Relaxed structures from a DFT study of these cases:
- an As vacancy with added O near the interface of Al2O3 on cation-terminated In0.5Ga0.5As(001)
- an As vacancy near the interface of Al2O3 on cation-terminated In0.5Ga0.5As(001)

They can include metastable forms and reference structures, such as a clean host or a free molecule. Learned potentials proposed many of the starting structures, and made any amorphous part.

A periodic cell (Al58As47Ga28H2In28O99, charge +1), relaxed in r2SCAN:
262
Lattice="11.849 0 0 0 11.7451 0 0.4268 0.5867 31.418" pbc="T T T"
In 6.534 5.639 0.013
In 0.476 0.116 0.054
Ga 9.107 3.144 0.099
O 7.904 10.607 0.131
Ga 2.67 3.321 0.237
In 11.452 6.608 0.269
In 6.158 0.069 0.461
Ga 8.999 9.285 0.85
Ga 2.924 9.174 0.85
As 4.403 4.749 1.521
As 7.674 1.82 1.666
As 10.283 4.718 1.665
As 7.558 7.477 1.746
As 1.705 1.673 1.826
As 1.571 7.472 1.834
As 10.575 10.789 1.89
As 4.446 10.631 2.004
In 0.085 3.231 3.127
In 5.955 3.284 3.08
Ga 9.055 0.38 3.232
Ga 3.14 6.097 3.195
Ga 8.915 6.087 3.243
In 6.032 8.976 3.289
In 0.116 9.126 3.318
Ga 3.041 0.359 3.394
As 1.731 4.649 4.649
As 7.674 10.552 4.637
As 4.501 1.809 4.723
As 10.349 1.851 4.728
As 7.559 4.641 4.7
As 4.374 7.603 4.748
As 10.331 7.587 4.682
As 1.723 10.557 4.798
In 6.082 0.266 6.141
In 0.137 6.148 6.122
Ga 9.003 9.091 6.143
In 11.931 0.32 6.171
Ga 3.09 3.232 6.165
Ga 8.964 3.246 6.191
In 6.024 6.15 6.179
Ga 3.067 9.097 6.235
As 1.718 1.77 7.635
As 10.368 4.706 7.628
As 7.633 7.639 7.634
As 4.462 10.577 7.646
As 10.352 10.561 7.638
As 7.641 1.745 7.664
As 4.448 4.677 7.666
As 1.69 7.62 7.664
Ga 3.087 0.306 9.088
Ga 9.011 0.283 9.12
In 6.063 3.223 9.144
In 11.949 3.219 9.099
Ga 3.075 6.147 9.086
Ga 9.024 6.183 9.087
In 6.041 9.102 9.112
In 11.936 9.099 9.125
As 4.449 1.748 10.598
As 10.387 1.749 10.611
As 1.698 4.706 10.561
As 7.712 4.702 10.598
As 4.445 7.591 10.56
As 10.37 7.604 10.618
As 1.683 10.618 10.564
As 7.641 10.562 10.584
Ga 3.048 9.094 11.923
Ga 3.044 3.229 11.988
In 6.101 6.175 12.036
Ga 8.976 9.077 12.042
In 6.101 0.324 12.064
In 11.968 0.31 12.13
Ga 9.096 3.258 12.101
In 11.976 6.123 12.089
As 4.437 10.494 13.369
As 7.676 1.851 13.53
As 4.472 4.634 13.468
As 1.644 7.737 13.513
As 10.326 10.531 13.506
As 1.731 1.852 13.581
As 7.671 7.597 13.575
As 10.517 4.657 13.705
Ga 3.361 6.432 14.594
Ga 3.101 11.953 14.784
Ga 9.041 0.342 14.93
In 6.035 9.152 14.919
In 6.016 3.215 15.065
Ga 9.102 6.166 15.081
In 11.707 8.986 15.105
In 0.272 3.21 15.344
As 1.607 10.604 16.215
As 4.543 1.436 16.321
As 7.488 10.801 16.331
As 4.498 7.508 16.443
As 7.757 4.53 16.508
As 10.473 1.539 16.62
O 1.943 4.151 16.741
As 10.418 7.415 16.751
Ga 2.877 9.005 17.497
Ga 8.793 9.113 17.482
Ga 3.028 2.754 17.587
In 6.548 6.406 17.769
Ga 8.94 2.809 18.055
In 1.736 5.655 18.126
O 1.531 7.711 18.122
In 0.525 12.033 18.13
In 6.115 0.383 18.319
O 7.372 8.182 18.368
O 1.623 2.029 18.61
O 7.875 1.499 18.939
O 4.249 3.362 18.883
O 3.038 9.97 18.993
H 9.633 3.738 19.08
O 8.744 10.177 19.119
O 3.379 5.99 19.468
O 4.344 0.721 19.588
O 0.825 4.604 19.698
Al 0.911 8.306 19.655
Al 7.25 9.31 19.75
O 5.816 10.327 19.698
Al 4.641 4.798 19.763
O 6.071 5.845 19.758
O 11.306 9.239 19.778
O 11.686 11.679 20.043
Al 1.179 2.896 20.077
Al 10.156 10.657 20.14
Al 4.084 10.78 20.111
Al 4.38 2.223 20.595
O 11.869 7.048 20.613
Al 8.023 1.474 20.76
O 11.482 2.503 20.798
O 2.259 8.293 20.838
O 6.284 2.216 20.885
Al 3.135 6.822 21.004
O 9.59 0.519 21.119
O 2.621 2.902 21.093
Al 0.481 5.498 21.188
O 7.213 8.214 21.183
O 4.759 4.024 21.347
Al 6.239 6.71 21.338
Al 10.909 8.396 21.426
O 8.575 3.103 21.506
O 9.541 9.63 21.488
Al 11.434 0.846 21.664
O 3.222 10.604 21.757
Al 10.307 3.282 21.925
Al 6.754 3.676 21.916
O 2.156 5.63 21.918
O 4.589 6.922 21.937
O 7.357 11.93 21.926
O 4.319 1.177 22.18
O 10.962 4.924 22.158
O 6.95 5.435 22.342
O 1.27 0.919 22.389
Al 3.086 4.067 22.429
Al 2.153 9.253 22.36
O 9.842 7.407 22.476
Al 8.44 8.588 22.533
O 0.333 9.108 22.484
Al 5.994 1.07 22.633
Al 8.989 11.48 22.814
Al 2.884 12.06 22.827
O 10.866 11.464 23.065
O 11.035 2.322 23.226
O 6.524 2.69 23.36
Al 10.287 6.023 23.455
O 2.864 8.079 23.544
O 1.618 3.755 23.588
O 4.176 4.748 23.68
O 8.525 9.98 23.714
Al 1.083 2.056 23.793
Al 3.805 6.552 23.818
O 7.585 7.693 23.847
Al 11.842 10.256 23.823
O 8.846 1.181 23.938
Al 7.282 5.988 24.038
O 1.835 10.347 24.014
O 8.964 5.172 24.214
O 6.185 0.455 24.387
O 2.817 1.283 24.354
O 11.757 6.356 24.402
Al 7.344 1.776 24.611
Al 1.187 5.108 24.719
O 5.289 6.81 24.716
Al 10.33 1.67 24.883
Al 2.419 8.966 25.027
Al 8.172 8.937 25.128
O 12.11 1.45 25.223
Al 5.06 4.625 25.228
O 6.817 4.779 25.235
O 2.636 5.951 25.224
O 11.037 9.557 25.219
O 6.362 9.541 25.407
O 9.478 7.565 25.55
Al 8.56 4.138 25.701
Al 11.41 7.772 25.685
O 10.259 3.358 25.762
Al 3.708 1.448 25.885
Al 5.41 8.149 25.89
Al 6.09 11.219 25.866
O 4.647 3.009 25.956
O 7.846 2.523 26.072
O 1.261 8.313 26.158
O 3.735 8.749 26.157
O 9.761 0.495 26.259
O 1.054 4.302 26.296
O 4.583 11.792 26.547
O 8.606 9.698 26.71
Al 10.298 10.506 26.695
Al 0.752 1.048 26.837
O 4.547 5.349 26.881
Al 2.637 5.103 27.013
O 11.159 6.568 27.035
O 12.106 11.173 27.049
O 2.408 1.486 27.122
Al 11.434 3.666 27.081
Al 9.392 6.65 27.055
O 6.599 7.46 27.066
O 8.747 5.035 27.246
O 6.96 12.052 27.207
Al 8.478 1.269 27.364
Al 2.611 8.106 27.554
Al 4.876 3.655 27.728
O 11.562 2.07 27.86
O 1.934 6.463 27.955
Al 7.645 8.829 28.046
Al 5.619 6.323 28.108
O 3.122 3.809 28.2
O 10.835 9.446 28.205
Al 12.127 6.211 28.437
O 4.186 7.569 28.356
O 6.071 9.701 28.438
Al 5.431 12.102 28.363
O 4.929 2.088 28.469
O 8.833 2.658 28.536
O 6.289 4.606 28.455
O 8.88 7.455 28.472
Al 12.221 10.418 28.611
Al 8.035 4.212 28.716
O 11.77 4.498 28.675
O 1.972 9.526 28.66
Al 3.096 1.95 28.757
O 9.251 12.039 28.809
O 3.725 11.899 29.15
Al 10.562 1.421 29.221
Al 5.194 8.556 29.415
Al 10.009 8.472 29.463
O 8.449 9.492 29.531
O 6.18 7.1 29.733
O 11.451 7.182 29.675
O 11.762 11.778 29.709
Al 3.029 10.466 29.752
Al 8.093 11.154 29.79
O 6.535 12.021 29.836
O 1.736 2.138 29.917
Al 0.65 3.543 30.017
O 8.337 4.747 30.43
O 10.903 2.685 30.565
O 4.177 9.364 30.572
H 4.145 3.279 30.684
O 1.499 4.662 31.063
O 10.481 8.816 31.181
O 2.141 10.771 31.239

A periodic cell (Al58As47Ga28H2In28O99, net moment 1 μB), relaxed in r2SCAN:
262
Lattice="11.849 0 0 0 11.7451 0 0.4268 0.5867 31.418" pbc="T T T"
In 0.46 0.13 0.044
In 6.52 5.63 0.016
Ga 9.097 3.144 0.099
O 7.883 10.605 0.121
Ga 2.654 3.32 0.242
In 11.44 6.595 0.267
In 6.139 0.064 0.457
Ga 2.903 9.176 0.847
Ga 8.974 9.278 0.84
As 4.387 4.733 1.533
As 7.659 1.809 1.667
As 10.264 4.71 1.67
As 1.683 1.667 1.829
As 1.555 7.466 1.833
As 7.538 7.467 1.751
As 10.554 10.776 1.886
As 4.43 10.621 2.008
In 0.053 3.211 3.14
In 5.932 3.259 3.094
Ga 9.029 0.354 3.238
Ga 3.111 6.076 3.207
Ga 8.89 6.07 3.253
In 6.003 8.954 3.299
In 0.084 9.108 3.323
Ga 3.012 0.337 3.399
As 4.472 1.778 4.735
As 10.321 1.821 4.739
As 1.698 4.621 4.663
As 7.535 4.617 4.711
As 10.307 7.559 4.694
As 7.646 10.525 4.65
As 4.349 7.575 4.758
As 1.697 10.53 4.807
In 0.102 6.114 6.148
In 6.04 0.223 6.163
In 11.902 0.286 6.19
Ga 3.049 3.186 6.186
Ga 8.931 3.209 6.209
In 5.99 6.113 6.2
Ga 8.968 9.051 6.16
Ga 3.033 9.058 6.254
As 10.336 4.661 7.649
As 10.326 10.515 7.646
As 1.693 1.708 7.671
As 7.601 1.704 7.676
As 4.397 4.643 7.672
As 1.659 7.58 7.686
As 7.6 7.598 7.657
As 4.429 10.524 7.676
Ga 8.973 0.226 9.124
In 5.992 3.17 9.146
In 11.931 3.18 9.126
Ga 3.035 6.099 9.128
Ga 8.981 6.127 9.117
Ga 3.042 0.215 9.153
In 5.994 9.039 9.157
In 11.906 9.061 9.154
As 4.397 1.694 10.621
As 10.36 1.681 10.595
As 1.667 4.66 10.606
As 7.605 4.668 10.593
As 4.4 7.532 10.616
As 10.352 7.546 10.632
As 7.613 10.503 10.601
As 1.666 10.493 10.657
Ga 8.998 3.184 12.012
In 6.042 0.246 12.074
In 11.938 0.251 12.146
Ga 3.018 3.179 12.052
In 6.02 6.112 12.124
Ga 2.99 8.922 12.101
Ga 8.958 9.01 12.056
In 11.981 6.121 12.151
As 4.372 10.465 13.41
As 7.675 1.747 13.496
As 4.434 4.555 13.543
As 10.329 10.436 13.522
As 1.654 1.824 13.612
As 10.347 4.625 13.558
As 7.63 7.569 13.597
As 1.729 7.447 13.757
Ga 3.058 11.95 14.841
In 5.95 9.081 14.942
Ga 9.007 11.975 14.919
In 6.05 3.127 15.016
Ga 9.014 6.063 15.064
In 11.816 8.932 15.081
In 11.802 3.159 15.186
Ga 3.183 5.82 15.225
As 4.516 1.474 16.335
As 1.645 10.567 16.279
As 7.429 10.745 16.32
As 7.688 4.516 16.532
As 4.518 7.475 16.467
As 10.398 1.452 16.6
O 2.437 4.65 16.606
As 10.393 7.381 16.664
Ga 3.133 3.053 17.507
Ga 8.797 9.121 17.507
Ga 2.893 8.899 17.571
In 0.798 5.709 17.68
In 6.508 6.44 17.817
Ga 8.917 2.807 18.006
In 0.606 0.414 18.083
O 1.475 7.727 18.127
In 6.094 0.411 18.309
O 1.617 2.293 18.411
O 7.432 8.177 18.429
O 7.864 1.514 18.922
O 4.361 3.389 18.884
H 9.695 3.703 19.003
O 3.098 9.948 19.008
O 8.777 10.216 19.108
O 3.473 6.078 19.465
O 4.334 0.737 19.59
O 0.791 4.731 19.61
Al 0.919 8.329 19.663
O 5.854 10.37 19.712
Al 4.645 4.869 19.755
O 6.156 5.828 19.805
O 11.336 9.313 19.808
Al 7.284 9.35 19.771
Al 1.195 3.041 19.963
O 11.725 11.772 19.983
Al 10.195 10.723 20.117
Al 4.109 10.793 20.117
Al 4.391 2.276 20.546
O 11.826 7.112 20.617
Al 8.046 1.517 20.738
O 11.536 2.576 20.753
O 6.301 2.238 20.879
Al 3.166 6.857 20.948
O 2.249 8.322 20.86
O 2.62 2.976 21.011
O 9.63 0.575 21.087
Al 0.503 5.567 21.137
O 7.217 8.261 21.209
O 4.781 4.053 21.344
Al 6.243 6.749 21.352
Al 10.913 8.466 21.437
O 8.599 3.153 21.465
O 9.536 9.709 21.492
Al 11.479 0.916 21.622
O 3.248 10.635 21.772
Al 10.338 3.335 21.874
Al 6.744 3.73 21.884
O 2.163 5.677 21.894
O 7.391 11.97 21.908
O 4.595 6.982 21.965
O 10.986 4.977 22.127
O 4.327 1.244 22.16
O 1.301 0.964 22.368
Al 3.1 4.117 22.383
O 6.963 5.477 22.357
Al 2.164 9.284 22.367
O 9.846 7.47 22.489
Al 8.441 8.637 22.544
O 0.34 9.151 22.503
Al 6.014 1.129 22.583
Al 9.022 11.504 22.779
Al 2.912 12.111 22.807
O 10.897 11.515 23.041
O 11.057 2.366 23.185
O 6.556 2.737 23.335
Al 10.313 6.061 23.425
O 1.64 3.791 23.567
O 2.871 8.126 23.564
O 4.18 4.794 23.659
O 8.538 10.025 23.724
Al 1.103 2.098 23.767
Al 3.824 6.601 23.774
Al 11.858 10.309 23.825
O 8.869 1.211 23.912
O 7.588 7.734 23.863
Al 7.322 6.02 24.034
O 1.841 10.391 24.032
O 8.996 5.216 24.211
O 2.832 1.323 24.341
O 6.195 0.499 24.357
O 11.771 6.394 24.394
Al 7.366 1.81 24.573
Al 1.207 5.143 24.695
O 5.278 6.833 24.735
Al 10.348 1.7 24.846
Al 2.424 9.011 25.037
Al 8.18 8.977 25.132
O 12.124 1.483 25.197
Al 5.064 4.706 25.211
O 6.834 4.824 25.234
O 2.651 5.979 25.223
O 11.045 9.597 25.216
O 6.364 9.58 25.412
O 9.487 7.609 25.558
O 10.269 3.381 25.741
Al 8.573 4.166 25.685
Al 11.419 7.806 25.675
Al 6.093 11.268 25.836
Al 3.719 1.502 25.865
O 4.65 3.07 25.939
Al 5.411 8.184 25.89
O 7.855 2.548 26.048
O 9.774 0.524 26.24
O 1.267 8.348 26.165
O 3.741 8.793 26.171
O 1.058 4.335 26.277
O 4.592 11.844 26.531
O 8.613 9.734 26.717
Al 10.306 10.536 26.687
Al 0.76 1.081 26.813
O 4.555 5.392 26.889
Al 2.643 5.138 26.993
O 11.169 6.595 27.025
Al 9.404 6.675 27.048
O 12.113 11.208 27.044
O 2.414 1.523 27.105
Al 11.442 3.695 27.06
O 6.601 7.497 27.072
O 8.766 5.055 27.238
O 6.963 12.081 27.194
Al 8.485 1.292 27.335
Al 2.618 8.137 27.554
Al 4.88 3.694 27.708
O 11.569 2.099 27.844
O 1.944 6.49 27.952
Al 7.656 8.853 28.044
Al 5.623 6.354 28.109
O 3.124 3.843 28.188
O 10.849 9.47 28.202
Al 5.435 12.144 28.345
O 6.302 4.632 28.445
Al 12.137 6.234 28.424
O 4.191 7.603 28.364
O 4.931 2.127 28.453
O 8.85 2.677 28.518
O 8.888 7.474 28.468
O 6.092 9.726 28.465
Al 12.229 10.449 28.603
Al 3.097 1.987 28.741
Al 8.045 4.231 28.702
O 11.776 4.521 28.661
O 1.979 9.56 28.66
O 9.248 12.059 28.792
O 3.732 11.931 29.14
Al 10.551 1.453 29.196
Al 5.203 8.58 29.425
Al 10.021 8.49 29.456
O 8.469 9.515 29.526
O 6.177 7.114 29.744
O 11.463 7.199 29.669
Al 3.038 10.498 29.748
O 11.754 11.806 29.701
Al 8.087 11.174 29.773
O 6.537 12.06 29.824
O 1.735 2.16 29.904
Al 0.645 3.56 30.003
O 8.332 4.749 30.427
O 10.897 2.703 30.553
O 4.178 9.391 30.575
H 4.126 3.277 30.685
O 1.486 4.671 31.067
O 10.467 8.805 31.186
O 2.139 10.792 31.233

A periodic cell (Al58As47Ga28H2In28O99, net moment 1 μB), relaxed in r2SCAN:
262
Lattice="11.849 0 0 0 11.7451 0 0.4268 0.5867 31.418" pbc="T T T"
In 6.522 5.646 0.021
In 0.469 0.136 0.057
Ga 9.095 3.154 0.103
O 7.875 10.608 0.137
Ga 2.664 3.332 0.249
In 11.44 6.609 0.273
In 6.136 0.076 0.47
Ga 2.905 9.183 0.849
Ga 8.977 9.288 0.851
As 4.39 4.751 1.527
As 7.658 1.825 1.666
As 10.263 4.723 1.668
As 1.69 1.68 1.831
As 1.554 7.479 1.831
As 7.538 7.479 1.752
As 10.556 10.791 1.885
As 4.425 10.632 2.01
In 0.056 3.228 3.132
In 5.933 3.277 3.09
Ga 9.032 0.374 3.231
Ga 3.109 6.092 3.198
Ga 8.889 6.083 3.251
In 6.003 8.969 3.294
In 0.086 9.123 3.321
Ga 3.013 0.351 3.402
As 1.698 4.642 4.648
As 7.648 10.544 4.631
As 4.474 1.797 4.727
As 10.321 1.843 4.725
As 7.533 4.634 4.706
As 4.344 7.591 4.744
As 10.307 7.576 4.684
As 1.695 10.546 4.804
In 6.051 0.243 6.147
In 0.101 6.131 6.136
Ga 8.967 9.075 6.143
In 11.899 0.31 6.177
Ga 3.05 3.214 6.167
Ga 8.934 3.229 6.198
In 5.982 6.133 6.187
Ga 3.034 9.073 6.242
As 1.685 1.751 7.641
As 10.334 4.684 7.636
As 7.59 7.627 7.629
As 4.436 10.543 7.645
As 10.317 10.544 7.627
As 7.611 1.722 7.66
As 4.397 4.658 7.659
As 1.659 7.594 7.671
Ga 3.052 0.261 9.088
Ga 8.978 0.255 9.123
In 6.008 3.193 9.126
In 11.922 3.205 9.12
Ga 3.028 6.107 9.113
Ga 8.963 6.156 9.085
In 5.996 9.064 9.14
In 11.902 9.088 9.119
As 4.416 1.703 10.579
As 10.354 1.713 10.603
As 1.666 4.668 10.603
As 7.617 4.686 10.575
As 4.402 7.546 10.579
As 10.32 7.591 10.58
As 7.601 10.54 10.592
As 1.665 10.569 10.565
Ga 3.044 3.162 12.02
Ga 9.003 3.225 12.035
Ga 2.984 9.013 11.966
Ga 8.946 9.047 12.036
In 6.047 0.289 12.08
In 11.978 0.297 12.12
In 6.005 6.102 12.095
In 11.917 6.145 12.08
As 4.375 10.459 13.367
As 7.622 1.831 13.527
As 4.38 4.587 13.523
As 1.638 7.639 13.546
As 10.342 10.498 13.469
As 1.712 1.814 13.613
As 10.386 4.631 13.571
As 7.626 7.561 13.554
Ga 3.034 11.863 14.841
Ga 9.081 0.342 14.855
Ga 2.896 5.978 14.914
In 5.897 9.011 14.895
Ga 9.008 6.069 15.033
In 5.973 3.217 15.089
In 11.765 8.979 15.064
In 0.267 3.419 15.195
O 1.672 4.956 15.913
As 7.604 10.613 16.145
As 4.67 1.256 16.307
As 1.597 10.554 16.331
As 4.397 7.394 16.358
As 10.461 1.667 16.494
As 7.669 4.566 16.559
As 10.377 7.372 16.65
Ga 2.875 8.846 17.545
Ga 8.793 9.041 17.522
In 0.665 5.702 17.7
In 6.385 6.462 17.802
In 0.383 0.41 18.045
Ga 8.95 2.873 18.014
O 1.455 7.694 18.133
In 6.477 11.955 18.095
Ga 3.449 1.923 18.176
O 7.317 8.218 18.412
O 1.636 2.07 18.57
O 7.943 1.518 18.928
O 4.446 3.236 19.015
H 9.686 3.766 19.045
O 3.313 9.836 18.958
O 8.744 10.202 19.098
O 3.475 5.98 19.466
O 4.035 0.802 19.621
O 0.811 4.657 19.661
Al 0.866 8.252 19.66
O 5.915 10.549 19.717
Al 4.652 4.777 19.775
O 6.138 5.792 19.798
O 11.288 9.241 19.804
Al 7.247 9.365 19.785
Al 1.214 2.981 20.033
O 11.688 11.691 19.993
Al 10.165 10.669 20.133
Al 4.106 10.822 20.093
O 11.8 7.051 20.637
Al 4.43 2.257 20.705
Al 8.046 1.478 20.76
O 11.525 2.517 20.776
O 2.228 8.279 20.821
O 6.308 2.165 20.928
Al 3.162 6.816 20.919
O 9.618 0.537 21.104
O 2.638 2.959 21.1
Al 0.504 5.516 21.162
O 7.173 8.258 21.207
Al 6.229 6.714 21.344
O 4.817 4.023 21.409
Al 10.892 8.418 21.448
O 8.594 3.116 21.489
O 9.512 9.658 21.489
Al 11.472 0.858 21.617
O 3.23 10.598 21.735
Al 10.336 3.294 21.896
Al 6.755 3.693 21.919
O 2.164 5.67 21.919
O 7.408 11.92 21.947
O 4.581 6.958 21.953
O 4.361 1.13 22.202
O 10.982 4.937 22.151
Al 2.159 9.244 22.326
O 1.293 0.931 22.375
Al 3.084 4.121 22.436
O 6.968 5.458 22.361
O 9.821 7.434 22.497
O 0.335 9.118 22.498
Al 6.045 1.066 22.64
Al 8.42 8.614 22.551
Al 9.024 11.488 22.811
Al 2.889 12.04 22.839
O 10.895 11.48 23.035
O 11.056 2.349 23.216
O 6.561 2.702 23.369
Al 10.307 6.033 23.434
O 1.625 3.784 23.597
O 2.865 8.119 23.55
O 4.172 4.79 23.688
O 8.547 9.999 23.734
Al 1.095 2.08 23.771
Al 3.813 6.596 23.775
Al 11.864 10.287 23.818
O 8.88 1.194 23.942
O 7.573 7.721 23.872
Al 7.319 6.006 24.039
O 1.856 10.396 24.002
O 8.989 5.201 24.226
O 2.832 1.313 24.344
O 6.225 0.47 24.399
O 11.76 6.386 24.402
Al 7.38 1.793 24.613
Al 1.195 5.139 24.718
O 5.266 6.828 24.74
Al 10.353 1.704 24.878
Al 2.429 9.009 25.022
Al 8.178 8.963 25.143
O 12.127 1.472 25.212
Al 5.061 4.71 25.232
O 6.829 4.82 25.247
O 2.638 5.984 25.232
O 11.052 9.594 25.218
O 6.366 9.57 25.424
O 9.483 7.606 25.565
Al 8.57 4.165 25.705
Al 11.416 7.803 25.678
O 10.27 3.383 25.763
Al 3.719 1.501 25.874
Al 5.409 8.176 25.897
Al 6.102 11.25 25.879
O 4.647 3.071 25.954
O 7.86 2.549 26.076
O 1.269 8.351 26.152
O 3.74 8.799 26.161
O 9.776 0.527 26.27
O 1.054 4.338 26.301
O 4.597 11.847 26.548
O 8.614 9.735 26.72
Al 10.31 10.536 26.693
Al 0.763 1.081 26.83
O 4.55 5.396 26.901
Al 2.639 5.143 27.007
O 11.169 6.601 27.034
O 2.417 1.526 27.116
Al 11.439 3.696 27.084
Al 9.403 6.679 27.059
O 6.605 7.492 27.075
O 12.119 11.205 27.051
O 6.969 12.084 27.224
O 8.763 5.062 27.251
Al 8.489 1.298 27.369
Al 2.617 8.144 27.548
Al 4.876 3.698 27.723
O 11.57 2.099 27.859
O 1.941 6.501 27.958
Al 5.623 6.358 28.116
Al 7.655 8.857 28.051
O 3.121 3.849 28.201
O 10.846 9.476 28.208
Al 12.135 6.241 28.435
O 4.192 7.612 28.354
Al 5.432 12.154 28.365
O 4.93 2.134 28.471
O 8.843 2.69 28.537
O 6.297 4.639 28.455
O 8.886 7.481 28.478
O 6.089 9.729 28.457
Al 12.23 10.449 28.611
Al 8.04 4.24 28.716
O 11.772 4.529 28.68
O 1.981 9.562 28.658
Al 3.095 1.994 28.754
O 9.249 12.072 28.825
Al 10.567 1.448 29.22
O 3.728 11.938 29.15
Al 5.2 8.587 29.422
Al 10.017 8.499 29.465
O 8.464 9.523 29.532
O 6.173 7.124 29.746
O 11.461 7.211 29.675
O 11.764 11.804 29.71
Al 3.036 10.502 29.751
Al 8.083 11.18 29.791
O 6.529 12.059 29.84
O 1.731 2.166 29.913
Al 0.647 3.569 30.021
O 8.331 4.765 30.435
O 10.902 2.707 30.566
O 4.178 9.396 30.574
H 4.125 3.279 30.687
O 1.494 4.681 31.075
O 10.467 8.819 31.191
O 2.136 10.793 31.234
